Computed values

At the BEEF-vdW level, orthorhombic ordered Ga0.5Al0.5Bi [Pmm2] (-3% biaxial strain in the (001) plane) shows a direction-averaged in-plane stress σip (positive for tension) of -1.770 GPa.

According to r2SCAN, orthorhombic Co1 Ge1 V1 [Pnma] (-1.6% biaxial strain in the (001) plane) has a direction-averaged in-plane stress σip (positive for tension) of -5.544 GPa.

At the PBEsol level, trigonal BaGe4O9 (barium tetragermanate) [P321] (+1.6% biaxial strain in the (11-20) plane, other dimensions held) shows a direction-averaged in-plane stress σip (positive for tension) of 3.345 GPa.

According to PBEsol, tetragonal Co1 Cu1 Pt4 Ru2 [P4/mmm] (-1% biaxial strain in the (001) plane) has a direction-averaged in-plane stress σip (positive for tension) of -4.108 GPa.

At the PBEsol level, tetragonal Ba1 Cu2 O2 [I41/amd] (+3% biaxial strain in the (110) plane, other dimensions held) shows a direction-averaged in-plane stress σip (positive for tension) of 4.880 GPa.

According to PBEsol, cubic Cu1 Ti3 [Pm-3m] (-0.5% biaxial strain in the (110) plane) (remark: doubtful) has a direction-averaged in-plane stress σip (positive for tension) of -0.465 GPa.

According to r2SCAN, cubic Fe1 Ge1 Mn1 Rh1 [F-43m] (-2.4% biaxial strain in the (111) plane, other dimensions held) has a direction-averaged in-plane stress σip (positive for tension) of -13.31 GPa.

At the rev-vdW-DF2 level, orthorhombic Mo2 Re1 Te8 V1 [Imm2] (+2% biaxial strain in the (010) plane) shows a direction-averaged in-plane stress σip (positive for tension) of 2.758 GPa.

According to r2SCAN, tetragonal In5 La1 Mn1 [P4/mmm] (-0.5% biaxial strain in the (100) plane) (remark: doubtful) has a direction-averaged in-plane stress σip (positive for tension) of -0.633 GPa.

According to rVV10, orthorhombic Al1 Mn1 Pt2 [Cmmm] (+1% biaxial strain in the (010) plane) (remark: not the ground state) has a direction-averaged in-plane stress σip (positive for tension) of 1.728 GPa.

At the r2SCAN+D3(BJ) level, trigonal Al2 Cd1 O6 Sn1 [P-3m1] (+2% biaxial strain in the (0001) plane) (remark: doubtful) shows a direction-averaged in-plane stress σip (positive for tension) of 1.125 GPa.

According to r2SCAN, tetragonal Bi1 Pd5 Zn1 [P4/mmm] (+2% biaxial strain in the (001) plane) has a direction-averaged in-plane stress σip (positive for tension) of 1.589 GPa.

At the r2SCAN level, tetragonal ordered Ta0.1Nb0.9 [P4/mmm] (+2% biaxial strain in the (001) plane) shows a direction-averaged in-plane stress σip (positive for tension) of 3.982 GPa.

According to SOGGA, orthorhombic ordered In0.8Ga0.2As0.2Sb0.8 [Imm2] (-0.8% biaxial strain in the (001) plane) has a direction-averaged in-plane stress σip (positive for tension) of -0.531 GPa.

At the PBEsol level, tetragonal Cu1 In3 Lu4 [P4/mmm] (+2.4% biaxial strain in the (001) plane) shows a direction-averaged in-plane stress σip (positive for tension) of 1.435 GPa.

At the PBEsol level, tetragonal Ba1 La1 Mn2 S5 [P4/mmm] (+1.5% biaxial strain in the (001) plane, other dimensions held) shows a direction-averaged in-plane stress σip (positive for tension) of 2.460 GPa.

At the PBEsol level, hexagonal Ni5 Pr1 [P6/mmm] (+1.6% biaxial strain in the (0001) plane) shows a direction-averaged in-plane stress σip (positive for tension) of 2.496 GPa.

According to r2SCAN, orthorhombic ordered Ba0.5Sr0.5Ga3Al0.5In0.5 [Imm2] (-1% biaxial strain in the (010) plane) has a direction-averaged in-plane stress σip (positive for tension) of -0.888 GPa.

At the PBEsol level, Ba2ZnAl [Imm2] (-0.75% biaxial strain in the (100) plane) shows a direction-averaged in-plane stress σip (positive for tension) of -0.506 GPa.

According to CHGNet 0.3.0+D3(BJ) (machine-learned potential), monoclinic C6 Cl4 O2 [P21/c] (+4.5% biaxial strain in the (001) plane, other dimensions held) (remark: doubtful: it relaxed to a cell whose proportions differ from the given one's by over 8%) has a direction-averaged in-plane stress σip (positive for tension) of 0.548 GPa.

At the PBEsol level, monoclinic Al3 Ir7 [C2/m] (+2% biaxial strain in the (010) plane) (remark: doubtful: two programs disagree under PBEsol) shows a direction-averaged in-plane stress σip (positive for tension) of 6.120 GPa.

According to PBEsol, triclinic Al1 Fe3 In1 Si3 [P-1] (-2% biaxial strain in the (001) plane) has a direction-averaged in-plane stress σip (positive for tension) of -7.513 GPa.

At the PBEsol level, rhombohedral ordered In0.5Ga0.5Se0.25Te0.75 [R3m] (-3.6% biaxial strain in the (0001) plane) shows a direction-averaged in-plane stress σip (positive for tension) of -2.828 GPa.

At the PBEsol level, rhombohedral BiAlO3 (+2% biaxial strain in the (10-10) plane, other dimensions held) shows a direction-averaged in-plane stress σip (positive for tension) of 5.701 GPa.